Simulation summary

crystal & symmetry & theory & result & observed \\
\hline
ordered CaTe0.5Se0.5 & R-3m & DFT (r2SCAN) & calculated density 4.08 g/cm³; energy above the convex hull of competing phases 21 meV per atom; cohesive energy 4.34 eV per atom & - \\
KTl5S3 & R3 & r2SCAN+rVV10 & calculated density 6.97 g/cm³; cohesive energy 2.99 eV per atom & - \\
PbFe2F6 & C2/c & r2SCAN+U & calculated density 5.54 g/cm³; energy above the convex hull of competing phases 35 meV per atom & - \\
ordered Sr0.5Ca0.5I2 & I-4m2 & r2SCAN+rVV10 & calculated density 3.94 g/cm³; cohesive energy 3.49 eV per atom & - \\
PbMnO3 & Fd-3m & DFT (r2SCAN) & calculated density 8.39 g/cm³; energy above the convex hull of competing phases 175 meV per atom; cohesive energy 4.51 eV per atom; DOS at EF 0.57 per eV per atom & - \\
CrO3 & Pnma & r2SCAN+rVV10 & calculated density 3.45 g/cm³; energy above the convex hull of competing phases 76 meV per atom; cohesive energy 4.70 eV per atom & CrO3 (Ama2): cohesive energy = 4.4919 eV per atom (298 K); CrO3 (orthorhombic, Ama2): density = 2.82 g/cm³ (X-ray) \\
K2Mg4SnSb2 & I4/mmm & DFT (PBE) & calculated density 3.26 g/cm³; energy above the convex hull of competing phases -2 meV per atom; cohesive energy 2.28 eV per atom & - \\
ZrF3 & P63/mcm & r2SCAN+rVV10 & calculated density 4.30 g/cm³; energy above the convex hull of competing phases 383 meV per atom; cohesive energy 5.61 eV per atom; DOS at EF 0.02 per eV per atom & ZrF3 (phase not stated): density = 4.26 g/cm³ \\
NaBaPb6 & P4/mmm & r2SCAN+rVV10 & calculated density 9.50 g/cm³; energy above the convex hull of competing phases 28 meV per atom; cohesive energy 3.05 eV per atom; DOS at EF 0.50 per eV per atom & - \\
Zr9Be8Si4Te3 & Cm & DFT (r2SCAN) & calculated density 5.75 g/cm³; energy above the convex hull of competing phases -25 meV per atom; cohesive energy 5.22 eV per atom; DOS at EF 0.34 per eV per atom & - \\
Ba2PaTiO6 & Fm-3m & DFT (r2SCAN) & calculated density 7.14 g/cm³; energy above the convex hull of competing phases 0 meV per atom; cohesive energy 6.68 eV per atom & - \\
Co5Pd & P-62m & DFT (r2SCAN) & calculated density 9.68 g/cm³; cohesive energy 4.56 eV per atom; DOS at EF 0.837 per eV per atom & - \\
Ca2MgFeSn2 & P4/nmm & DFT (r2SCAN) & calculated density 4.31 g/cm³; energy above the convex hull of competing phases 118 meV per atom; cohesive energy 3.30 eV per atom; DOS at EF 0.08 per eV per atom & - \\
La2Fe2Si2C & C2/m & DFT (r2SCAN) & calculated density 5.92 g/cm³; energy above the convex hull of competing phases -18 meV per atom; cohesive energy 5.39 eV per atom; DOS at EF 0.23 per eV per atom & - \\
MgMn3N & Pm-3m & DFT (r2SCAN) & calculated density 5.20 g/cm³; cohesive energy 3.52 eV per atom; DOS at EF 0.575 per eV per atom & - \\
Th3Mn2Co2Si4 & Immm & DFT (r2SCAN) & calculated density 8.43 g/cm³; cohesive energy 5.41 eV per atom; DOS at EF 0.651 per eV per atom & - \\
RbCuF4 & I4/mcm & DFT (r2SCAN) & calculated density 4.33 g/cm³; energy above the convex hull of competing phases -19 meV per atom; cohesive energy 3.56 eV per atom & - \\
ThHfN2 & R-3m & DFT (r2SCAN) & calculated density 12.95 g/cm³; energy above the convex hull of competing phases 22 meV per atom; cohesive energy 7.27 eV per atom; DOS at EF 0.26 per eV per atom & - \\
MgMnN2 & Fd-3m & DFT (PBE) & calculated density 4.85 g/cm³; energy above the convex hull of competing phases 6 meV per atom; cohesive energy 4.56 eV per atom & - \\
Ti3ZnC2 & P63/mmc & DFT (r2SCAN) & calculated density 5.14 g/cm³; cohesive energy 5.90 eV per atom; DOS at EF 0.33 per eV per atom & - \\
Mg2PI & R-3m & r2SCAN+rVV10 & calculated density 3.66 g/cm³; energy above the convex hull of competing phases 62 meV per atom; cohesive energy 3.06 eV per atom & - \\
Na4LiB3O6 & Im-3m & DFT (PBE) & calculated density 2.00 g/cm³; energy above the convex hull of competing phases 289 meV per atom; cohesive energy 4.83 eV per atom; DOS at EF 0.07 per eV per atom & - \\
SrCaSi & Pnma & r2SCAN+rVV10 & calculated density 2.88 g/cm³; energy above the convex hull of competing phases -19 meV per atom; cohesive energy 3.55 eV per atom & - \\
Na4TeO5 & C2/c & DFT (PBE) & calculated density 3.68 g/cm³; energy above the convex hull of competing phases 29 meV per atom; cohesive energy 3.72 eV per atom & - \\